compound & space group & method & remark & energy relative to the composition-weighted average of Mg6GeO8 and Zn6GeO8 in their Fm-3m forms [meV/atom] \\
\hline
Mg3Zn3GeO8 & C2/m & HSE06 hybrid DFT & doubtful: it includes the strain energy of another functional's geometry & -2.332 \\